DFT-LDA gives Ni2BaAs2 (C2/m) a N(E) within ~0.2 eV of E_F of 0.748 states/eV per atom.
rev-vdW-DF2 gives Mo4SeTe7 (P3m1) (under uniaxial strain of +1% in the [1-100] direction) a lattice parameter a of 3.542 Å, a c-axis length of 27.88 Å, a volumetric mass density of 7.480 g/cm³, a mean nearest-neighbor separation of 2.708 Å, a d_min(Mo–first shell) of 2.579 Å and a largest Mo–ligand distance in the first coordination shell of 2.750 Å.
DFT (PBEsol) gives Au (Fm-3m) (remark: doubtful) a B_0 of 175 GPa. Experimentally, Au (Fm-3m) has a bulk modulus of 166 GPa (fcc).
PET-OMat-S (machine-learned potential) gives CaGeP2 (P3m1) a ΔH_f of -0.2 eV per atom.
r2SCAN meta-GGA gives Sn2Cu3Pd3 (R-3m) (at 8 gigapascals) a volume change of -4.657 %.
DFT (PBEsol) predicts that Zn2SSe (P3m1) has a ΔH_f of -0.7 eV per atom.
r2SCAN meta-GGA predicts that NiAs-type SnCu (P6_3/mmc) has a total DOS at the Fermi energy of 0.311 states/eV per atom and a mean Fermi speed of 12.10 10⁵ m/s.
DFT (PBEsol) predicts that TaIrNi (Pnma) (on the lattice of TaIrSi) has a mean nearest-neighbor separation of 2.446 Å and an average of the 9 shortest interatomic distances from the Ni site of 2.567 Å.
DFT-LDA predicts that Sn3Si5 (Pm) (constrained to the Ge3Si5 lattice) has a computed energy gap of 0.0 eV.
PBE+U predicts that MnHgVO4 (Cmcm) has an atomic volume of 14 Å³ per atom.
RPBE gives WMo (P4/mmm) a computed energy gap of 0.0 eV.
r2SCAN+rVV10 predicts that Mo3TiS8 (P-6m2) has an atomic volume of 18 Å³ per atom.
DFT (PBEsol) gives SnPb2S2Se (Imm2) (under uniaxial strain of -2% in the [100] direction) a largest Pb–ligand distance in the first coordination shell of 3.044 Å and an average transverse strain of 0.654 %.
PET-OMat-S (machine-learned potential) gives NiCoTiSi2 (I-4m2) a ΔH_f of -0.6 eV per atom.
optB88-vdW predicts that Mo4SSe3Te4 (P3m1) (biaxially strained by -1.6% in the (0001) plane) has a computed energy gap of 0.0 eV.
PET-OMAD-S (machine-learned potential) gives InB3Sb4 (R3m) a B_0 of 65 GPa.
DFT (PBEsol) gives Pt3GeSi (Cmcm) a N(E) within ~0.2 eV of E_F of 0.345 states/eV per atom.
MACE-MPA-0 (machine-learned potential) gives Ni5Co4Fe3 (P2/m) an atomic volume of 11 Å³ per atom.
AM05 gives tin(IV) nitride (Sn3N4) (P31c) an electron effective mass m* of 0.10 m0.
revPBE predicts that TiFe2PbO6 (R3) has a net magnetic moment μ of 0.0 μB per atom.
rSCAN predicts that BiLa2FeO6 (R-3) (under uniaxial strain of +1.6% in the [1-100] direction) has a net magnetic moment μ of 0.5 μB per atom.
DFT-LDA predicts that Co5Cu (P-6m2) has a N(E) within ~0.2 eV of E_F of 0.847 states/eV per atom, a degree of spin polarisation around E_F of -58.42 % and a highest spin moment of any atom of 1.579 Bohr magnetons.
PBE+U predicts that Au2EuB2 (Fddd) has a highest spin moment of any atom of 6.710 Bohr magnetons.
optB88-vdW predicts that Pt4SiGe3 (Pm) has an atomic volume of 17 Å³ per atom.